Computed values

Calculations on ZrMnTlF₇ in Cmcm with r2SCAN+U yield a K0 of 70 GPa.
Calculations on Zn₅TaTi₆ in Immm with r²SCAN yield a shear modulus μ of 47.2 GPa, an elastic modulus (E) of 126 GPa, a ν of 0.33, a mass per unit volume of 7.00 g/cm³, a bulk modulus under hydrostatic loading of 123 GPa and an A^U of 4.8.
Calculations on SnGaAuZr in Pmmm with r²SCAN yield a zirconium electric field gradient (Vzz) of -2.41 ×10²¹ V/m², a Zr quadrupolar asymmetry parameter ηQ of 0.23, an absolute value of the nuclear quadrupole coupling constant of zirconium of 10.3 MHz, a highest-frequency Zr NQR line of 3.04 MHz, a gallium electric field gradient (Vzz) of 10.0 ×10²¹ V/m² and a Ga quadrupolar asymmetry parameter ηQ of 0.28.
Calculations on MgAgCaF₆ in P4₂nm with HSE06 yield a theoretical smallest direct gap of 2.57 eV.
Calculations on Sc3P2Te in P63/mmc with r²SCAN yield a Fermi-level DOS including spin-orbit effects of 0.27 per eV per atom.
With r2SCAN with spin–orbit coupling, we obtain for Cs2BaTa2O7 in I4/mmm a VB spin splitting of 0.00 meV, a valence-band spin-splitting strength αv of 0.00 eV Å, a conduction-band spin splitting of 0.00 meV and a CB spin-splitting coefficient α of 0.00 eV Å.
Calculations on Na₂N₂F in R3̄m with r²SCAN yield a V/N of 12.8 A^3/atom.
Calculations on Pt₅PdY₂ in Pbam with r²SCAN yield an average Y Bader charge of 1.79 e, an average Pd Bader charge of -0.34 e and an average Pt Bader charge of -0.65 e.
With r²SCAN, we obtain for Sn₂In₃Mg₃ in Pmmm a tin electric field gradient (Vzz) of -5.81 ×10²¹ V/m² and a Sn quadrupolar asymmetry parameter ηQ of 0.59.
Calculations on La2PtGa7 in P4mm with r²SCAN yield a nearest-neighbour Pt–Ga distance of 2.46 Å, a NN Ga–Ga separation of 2.48 Å and a nearest-neighbour La–Ga distance of 3.28 Å.
With r²SCAN, we obtain for CsNO₂ in P3₁21 a K0 of 18 GPa.
Calculations on InPtCoHf in F4̄3m with r²SCAN yield an enthalpy of formation of -0.65 eV/atom.
With r²SCAN, we obtain for EuSiF₆ in R3̄m a magnetic moment on the europium atom of 6.87 μB.
Calculations on La4SnBi2Te in I-4m2 with r2SCAN+rVV10 yield a 5d orbital population per La atom (occupied states) of 2.0, a barycentre of the filled part of the La 5d band referenced to the Fermi energy of -2.03 eV, a 4f orbital population per La atom (occupied states) of 0.1, a barycentre of the filled part of the La 4f band referenced to the Fermi energy of -1.38 eV, a 5s orbital population per Sn atom (occupied states) of 1.4 and a barycentre of the filled part of the Sn 5s band referenced to the Fermi energy of -6.48 eV.
Calculations on Au₂TbSi₂ in I4/mmm with r²SCAN yield a NN Si–Si separation of 2.29 Å, a nearest-neighbour Au–Si distance of 2.54 Å and a nearest-neighbour Tb–Si distance of 3.22 Å.
Calculations on Ir₃Sc₃Ge₂Si in P6̄2m with r²SCAN yield a scandium electric field gradient (Vzz) of -1.04 ×10²¹ V/m², a Sc quadrupolar asymmetry parameter ηQ of 0.08, an absolute value of the nuclear quadrupole coupling constant of scandium of 5.53 MHz, a highest-frequency Sc NQR line of 1.18 MHz, a germanium electric field gradient (Vzz) of -5.03 ×10²¹ V/m² and a Ge quadrupolar asymmetry parameter ηQ of 0.00.